{"formula": "Na4NiF6 (sodium nickel fluoride)", "sg": "No. 167", "xc": "r2SCAN+U", "formation energy [eV per atom]": -2.77}
{"formula": "NaH3F4", "sg": "R-3c", "xc": "r2SCAN", "formation energy [eV per atom]": -2.04}
{"formula": "Ti5Fe4Pd intermetallic", "sg": "No. 123", "xc": "r2SCAN", "formation energy [eV per atom]": -0.28}
{"formula": "MgAg8Ga6", "sg": "R-3", "xc": "r2SCAN", "formation energy [eV per atom]": 0.05}
{"formula": "PrCu2Ge2", "sg": "I4/mmm", "xc": "r2SCAN", "formation energy [eV per atom]": -0.58}
{"formula": "ScPd5Te", "sg": "P4/mmm", "xc": "r2SCAN", "formation energy [eV per atom]": -0.64}
{"formula": "FrNiAsO4", "sg": "No. 148", "xc": "r2SCAN+U", "formation energy [eV per atom]": -1.63}
{"formula": "Ba3Ge4 (barium germanide)", "sg": "No. 65", "xc": "r2SCAN", "formation energy [eV per atom]": -0.68}